## tetragonal Tl2SeBr6 (I4/m), (101) surface, 11.8-Å-thick slab
hybrid DFT (HSE06) results
ionization energy: 7.2 eV

## Ti6Cu4In3Pb3 (Amm2)
optB86b-vdW results
remark: doubtful: it includes the strain energy of another functional's geometry
energy of mixing from Ti3Cu2In3 and Ti3Cu2Pb3 in the P-62m structure: -8.258 meV/atom